Calculated properties

1. V$_5$Si$_2$C (#140): DFT-PBE lattice constant a 9.175 Å, lattice constant c 4.527 Å